Computed values

CdHg2Zn2S5 (space group I-4m2) | LAK (remark: doubtful: it includes the strain energy of another functional's geometry) | formation energy -0.63 eV per atom
Mo2AuC (space group R-3m) | HSE06 hybrid DFT | formation energy 0.05 eV per atom
BaSrScNbO6 (space group Cm) | DFT-LDA (remark: doubtful: it includes the strain energy of another functional's geometry) | formation energy -3.55 eV per atom
InGe2Te3 (space group P-3m1) | DFT (PBEsol) | formation energy -0.15 eV per atom
HfLu2Au (space group P4/mmm) | HSE06 hybrid DFT | formation energy -0.34 eV per atom
ordered Hg0.125Zn0.875Te (space group P3m1) | r2SCAN meta-GGA | formation energy -0.51 eV per atom
AuCu (space group P-6m2) | LAK | formation energy 0.04 eV per atom; vs expt.: AuCu (phase not stated): formation enthalpy = -4.46 kcal/mol (298.15 K)
SrZnGa4 (space group P6/mmm) | r2SCAN meta-GGA | formation energy -0.26 eV per atom